DFT results

## asymmetric Σ75 (3 -4 0)/(2 -11 10) coincidence site lattice boundary of 52.2° misorientation in CsCl-type IrAl with Ir substituted for Al, areal antisite concentration of 1.49 nm⁻², lowest-energy geometry obtained
DFT (PBEsol) results
remark: not checked against measurements; a lower structure may exist
mean energy change per antisite atom on segregation from a substitutional site in bulk IrAl (negative if bound): -2.01 eV